{"compound": "MgZn2Se3", "space_group": "Cmc21, orthorhombic", "method": "r2SCAN meta-GGA", "volumetric mass density [g/cm3]": 4.53, "signed distance to the hull of all other phases (positive above) [meV atom⁻¹]": 12, "cohesive energy of the solid [eV per atom]": 3.09}
{"compound": "HfGeTe3", "space_group": "Pnma, orthorhombic", "method": "HSE06+D3", "computed minimum direct band gap [eV]": 0.54, "volumetric mass density [g/cm3]": 7.10, "signed distance to the hull of all other phases (positive above) [meV atom⁻¹]": 58}
{"compound": "Ba8Mn8O21", "space_group": "Pm, monoclinic", "method": "PBEsol+DMFT at 600 K with no U on the anions", "photon energy at α = 5 × 10⁴ cm⁻¹ for an insulator in DMFT [eV]": 1.5, "DMFT absorption coefficient at 633 nm [per μm]": 9.2, "DMFT reflectance at 633 nm [%]": 20, "paramagnetic band gap in the DMFT optical calculation [eV]": 0.9, "solar absorptance α_s of a 200 nm thick film (DMFT) [%]": 60.7}
{"compound": "Na5GaGe2", "space_group": "P21/m", "method": "r2SCAN meta-GGA", "net magnetic moment μ [μ_B/atom]": 0.00}
{"compound": "Sn3O4", "space_group": "P21/c, monoclinic", "method": "r2SCAN, with a core hole", "mean O 1s core-level binding energy from core-hole calculations [eV]": 529.17, "range of O 1s core-level binding energies across sites [eV]": 0.05}
{"compound": "YPt2Au3", "space_group": "Imm2, orthorhombic", "method": "r2SCAN meta-GGA", "ΔH_f [eV per atom]": -0.65}
{"compound": "YPd2Ge", "space_group": "Pnma, orthorhombic", "method": "r2SCAN meta-GGA", "highest Γ-point phonon frequency without LO–TO splitting [cm^-1]": 245, "wavenumber of the softest optical phonon [cm^-1]": 52, "frequency of Y vibrating in phase with its periodic images [cm^-1]": 134.3}
{"compound": "Ag2CuMnO4", "space_group": "P2/m, monoclinic", "method": "r2SCAN+U", "net magnetic moment μ [μ_B/atom]": 0.00}
{"compound": "Li2GeTe3(110) slab", "space_group": "Cmc21, orthorhombic", "method": "r2SCAN+rVV10", "surface formation energy [J/m2]": 0.34}
{"compound": "Mg4ZnIn3", "space_group": "P4/mmm", "system": "(104) surface", "method": "r2SCAN+rVV10", "E_vac − E_F [eV]": 3.89}
{"compound": "Ti8O13", "space_group": "R-3, rhombohedral", "method": "r2SCAN+U+rVV10", "ΔH_f [eV per atom]": -3.17}
{"compound": "Ga4GeAs2Se", "space_group": "I-42m, tetragonal", "method": "HSE06 hybrid DFT", "computed minimum direct band gap [eV]": 1.35}
{"compound": "Ag2MnSiSe4", "space_group": "Pmn21", "method": "r2SCAN meta-GGA", "compression modulus [GPa]": 51}
{"compound": "TlSe-type TlInS2", "method": "HSE06 hybrid DFT", "electron complexity factor (HSE06)": 1.1, "HSE06 conduction-band effective mass in the light-mass direction [m_0]": 0.26, "HSE06 conduction-band effective mass in the heavy-mass direction [m_0]": 0.57, "smallest HSE06 direct gap between the first and second conduction bands near the band edge [eV]": 1.76, "assured electron complexity factor (HSE06)": 1.1, "assured m*_DOS,e (HSE06) [m_0]": 0.42}
{"compound": "SrCdS2", "space_group": "Pnma, orthorhombic", "method": "r2SCAN, averaged at 300 K, over all directions", "⟨m_h*⟩ [m_0]": 0.93}
{"compound": "WRu3", "space_group": "P-6m2, hexagonal", "method": "r2SCAN+rVV10", "width of the photon-energy interval showing hyperbolic behaviour [eV]": 0.00, "chroma C*": 4, "L* colour parameter": 85, "a* value": 2, "yellowness (b*)": -4, "lowest principal plasma energy [eV]": 6.51}